Computed values

YCr2Si2 (yttrium chromium silicide) (#139) | r2SCAN meta-GGA | root-mean-square displacement of Y along one axis at 298 K 0.069 angstrom | root-mean-square displacement of Cr along one axis at 298 K 0.072 angstrom | root-mean-square displacement of Si along one axis at 298 K 0.073 angstrom
Cu2BeGeTe4 (#82), for T = 600 K | r2SCAN+rVV10 | lattice thermal conductivity (κ_l) along [100] 5.7 W/mK | phonon thermal conductivity along b 5.7 W/mK | κ_L,c 5.3 W/mK
BaYAgSe3 (barium yttrium silver selenide) (#63), for T = 300 K | r2SCAN+rVV10 | phonon frequency at 50% of cumulative κ_lat (grain size 100 nm) 46 1/cm | phonon frequency at 90% of cumulative κ_lat (grain size 100 nm) 116 1/cm
stannite Cu2HgGeS4 (I-42m), Cu 2p3/2 core level | HSE06 hybrid DFT | core-electron binding energy (CEBE) measured from the VB top 929.48 eV
YAg3Te3 (yttrium silver telluride) (#148) | r2SCAN + SOC | thermopower S (undoped, T = 600 K) 327 uV/K | thermopower S (undoped, T = 900 K) 302 uV/K
rutile SnO2 (#136), for T = 300 K | r2SCAN meta-GGA | median MFP of heat-carrying phonons 80 nm | κ-weighted median phonon speed 3.7 km/s | median phonon scattering time for heat-carrying modes 19 ps
LuV2O6 (lutetium vanadium oxide) (#2) | r2SCAN+U | RMS atomic displacement (Lu, a axis, 298 K) 0.076 angstrom | square root of the b-axis mean-square displacement of Lu at 298 K 0.069 angstrom | rms vibrational amplitude of lutetium in the c direction at 298 K 0.067 angstrom | RMS atomic displacement (V, a axis, 298 K) 0.063 angstrom | square root of the b-axis mean-square displacement of V at 298 K 0.066 angstrom | rms vibrational amplitude of vanadium in the c direction at 298 K 0.058 angstrom
plumboselite (Pb3O2(SeO3)) | r2SCAN+rVV10 (remark: without LO-TO splitting) | ω_max(Γ) 789 1/cm
Sn3(P2O7)2 (#14), for T = 300 K | r2SCAN meta-GGA | cubic force at classical thermal amplitudes (% of harmonic) 13 | percentage contribution of four-phonon processes to the scattering of heat-carrying phonons 16 | percentage contribution of tunneling to thermal conductivity 18
KAs4O6I (#191), p-type transport | HSE06 + SOC | Seebeck coefficient α for a doping density of 1e+18/cm³ at 900 K 719 uV/K | Seebeck coefficient α for a doping density of 1e+19/cm³ at 900 K 521 uV/K | Seebeck coefficient α for a doping density of 1e+20/cm³ at 900 K 323 uV/K | Seebeck coefficient α for a doping density of 1e+21/cm³ at 900 K 128 uV/K
Na2CuAs (sodium copper arsenide) (#63) | r2SCAN meta-GGA | centroid of the Na-projected phonon DOS 148 1/cm | centroid of the Cu-projected phonon DOS 136 1/cm | centroid of the As-projected phonon DOS 146 1/cm
K2ThF6 (potassium thorium fluoride) (#189) | r2SCAN meta-GGA | Kurtz–Perry effective second-harmonic generation coefficient d_KP 0.29 pm/V | maximum SHG coefficient d for parallel pump and harmonic polarizations 0.42 pm/V | Miller's ratio 0.145 pm/V
GeAsS (Pnna) | r2SCAN and r2SCAN+rVV10 | optical permittivity ε_opt 7.81 | lattice contribution to the static dielectric constant 2.35 | n 2.79 | linear birefringence 0.387 | below-gap reflectance 0.224 | electronic dipole polarizability 12.0 Å³ per formula unit
V2MoSiO6 (P1), at 600 K | r2SCAN+U | intragranular κ_lat along the a axis (grain size 100 nm) 4.1 W/mK | lattice contribution to the thermal conductivity along b within one grain of size 100 nm 4.2 W/mK | lattice contribution to the thermal conductivity along c within one grain of size 100 nm 4.7 W/mK
Sr4GaTaO8 (strontium gallium tantalum oxide) (#65), conduction-band electrons | HSE06 + SOC | Seebeck coefficient α for a doping density of 1e+18/cm³ at 600 K -646 uV/K | Seebeck coefficient α for a doping density of 1e+19/cm³ at 600 K -449 uV/K | Seebeck coefficient α for a doping density of 1e+20/cm³ at 600 K -258 uV/K | Seebeck coefficient α for a doping density of 1e+21/cm³ at 600 K -113 uV/K
Ca2NCl (#166), for T = 600 K | r2SCAN meta-GGA | lattice thermal conductivity (κ_l) along [100] 4.2 W/mK | phonon thermal conductivity along b 4.2 W/mK | κ_L,c 1.9 W/mK
CrVS3 (chromium vanadium sulfide) (#11) | r2SCAN and PBEsol+U | static dielectric constant 17
HfZrTiNi3PdAs4 (#6) | HSE06 + SOC | intrinsic S at room temperature along the principal axis with the smallest σ -7 uV/K | intrinsic S at T = 600 K along the principal axis with the smallest σ -29 uV/K | intrinsic S at T = 900 K along the principal axis with the smallest σ -52 uV/K
Ca[B(OH)4]2 (#2) | r2SCAN and r2SCAN+rVV10 | largest ω_LO among the polar modes 3760 1/cm
YbAl2S4 (ytterbium aluminum sulfide) (#66) | r2SCAN meta-GGA | centroid of the Yb-projected phonon DOS 66 1/cm | centroid of the Al-projected phonon DOS 331 1/cm | centroid of the S-projected phonon DOS 252 1/cm
YCrTeO6 (P-31c), at 300 K | r2SCAN+U | median MFP of heat-carrying phonons 52 nm | κ-weighted median phonon speed 3.3 km/s | median phonon scattering time for heat-carrying modes 15 ps
B19 VPt | r2SCAN meta-GGA (remark: without LO-TO splitting) | ω_max(Γ) 252 1/cm
CsBrF6 (#148) | r2SCAN meta-GGA | largest ω_LO among the polar modes 589 1/cm
Ga3AlP4 (gallium aluminum phosphide) (#215) | r2SCAN meta-GGA (remark: signs depend on the cell's orientation) | piezoelectric stress coefficient e14 -0.10 C/m²